{"compound": "InPS", "space_group": "P21/m", "method": "DFT (r2SCAN)", "calculated band gap Eg [eV]": 0.0}
{"compound": "Cs2SeCl6", "space_group": "Fm-3m", "system": "(110) surface, 3.6 Å film", "method": "PET-OMat-S (machine-learned potential)", "specific surface energy [J m⁻²]": 0.1}
{"compound": "Si3GeC6", "space_group": "Cm", "method": "DFT (r2SCAN)", "mean separation ⟨d⟩ between silicon and its 3 closest neighbors [angstrom]": 1.886, "mean separation ⟨d⟩ between germanium and its 3 closest neighbors [angstrom]": 1.959}
{"compound": "CoPt4Cu5", "space_group": "P-1", "method": "DFT (r2SCAN)", "calculated band gap Eg [eV]": 0.0}
{"compound": "LaCrS3", "space_group": "Pnma", "system": "(001) facet, 19.4 Å film", "method": "r²SCAN+rVV10", "maximum site-projected spin moment [Bohr magnetons]": 2.925}
{"compound": "InSnI3", "space_group": "C2/m", "system": "(110) facet, 4.3 Å film", "method": "r²SCAN+rVV10", "remark": "doubtful: it includes the strain energy of another functional's geometry", "specific surface energy [J m⁻²]": 0.2}
{"compound": "Sc2Se2Te", "space_group": "Immm", "method": "DFT (LDA)", "calculated band gap Eg [eV]": 0.3}
{"compound": "BaRuIrAs2", "space_group": "I-4m2", "method": "SOGGA", "calculated band gap Eg [eV]": 0.0}
{"compound": "Cr8BC3", "space_group": "C2", "method": "MVS", "calculated band gap Eg [eV]": 0.0}
{"compound": "Rb4PbBr6", "space_group": "R-3c", "system": "neutral Rb vacancy (6-fold site), 44-atom cell", "method": "BEEF-vdW", "total spin magnetic moment of the cell [Bohr magnetons]": 1.001, "maximum site-projected spin moment [Bohr magnetons]": 0.069}
{"compound": "ScCl", "space_group": "R-3m", "system": "ultrathin sheet, 2 layers", "method": "HSE06+D3(BJ)", "workfunction [eV]": 4.3}
{"compound": "GeSe2", "space_group": "I-42d", "system": "Mo substituting for Ge, 1 in 10", "method": "DFT (r2SCAN)", "substitution energy E_sub [eV]": 0.6}
{"compound": "Na2Fe2OSe2", "space_group": "I4/mmm", "system": "(100) surface, 10.0 Å film", "method": "HSE12s", "net magnetic moment μ [μB/atom]": 1.1}
{"compound": "CsThS2F", "space_group": "P21/m", "system": "(010) facet, 10.4 Å film", "method": "DFT (r2SCAN)", "average nearest-neighbor distance ⟨dNN⟩ [angstrom]": 2.527, "film thickness (nucleus to nucleus) [angstrom]": 11.03, "shortest interatomic distance [angstrom]": 2.151}
{"compound": "Bi2Se3", "space_group": "P21/m", "method": "WC", "calculated band gap Eg [eV]": 0.9, "experiment": "Bi2Se3 (tetradymite, R-3m): band gap 0.27 eV (298 K)"}
{"compound": "MgScPd5Pt", "space_group": "I212121", "method": "r²SCAN+SOC", "remark": "doubtful: it includes the strain energy of another functional's geometry", "enthalpy of mixing ΔH_mix from the P4/mmm end members MgScPd6 and MgScPt6 [meV per atom]": -2.649}
{"compound": "Mg3Sc3Rh2", "space_group": "P-62m", "system": "neutral vacancy on the scandium sublattice, 24-atom cell, from the pure elements", "method": "r²SCAN-L", "remark": "doubtful: it includes the strain energy of another functional's geometry", "defect formation enthalpy ΔHf [eV]": 2.7}
{"compound": "CoCr2SSe3", "space_group": "P1", "method": "DFT (r2SCAN)", "density of states within about 0.4 eV of the Fermi energy [states/eV per atom]": 0.338, "maximum site-projected spin moment [Bohr magnetons]": 2.816}
{"compound": "VO2", "space_group": "P-1", "system": "(010) facet, 15.0 Å film", "method": "DFT (PBEsol)", "specific surface energy [J m⁻²]": 0.5}
{"compound": "Pb2Cd2Sn4Te7S", "space_group": "Cm", "method": "DFT (LDA)", "remark": "doubtful: it includes the strain energy of another functional's geometry", "enthalpy of mixing ΔH_mix from the Imma end members PbCdSn2Te4 and PbCdSn2S4 [meV per atom]": 18.57}
{"compound": "Sr3CaO4", "space_group": "Pm-3m", "system": "neutral He interstitial, 32-atom cell", "method": "OFR2", "calculated largest energy gap near the Fermi level [eV]": 3.406, "calculated energy of the lowest unoccupied state relative to the highest occupied state [eV]": 3.406}
{"compound": "Zn2SSe", "space_group": "Pm", "system": "neutral antisite selenium on the sulfur sublattice (site 3 of 4), 32-atom cell, from the pure elements", "method": "PET-OMat-S+D3(BJ) (machine-learned potential)", "defect formation enthalpy ΔHf [eV]": 0.5}
{"compound": "Ti5WRu4", "space_group": "P4/mmm", "system": "(110) facet, 8.6 Å film", "method": "optB88-vdW", "remark": "doubtful: it includes the strain energy of another functional's geometry", "specific surface energy [J m⁻²]": 2.8}
{"compound": "TiRu3Al2", "space_group": "Cmmm", "system": "(010) facet, 19.0 Å film", "method": "DFT (LDA)", "remark": "doubtful: it includes the strain energy of another functional's geometry", "specific surface energy [J m⁻²]": 2.6}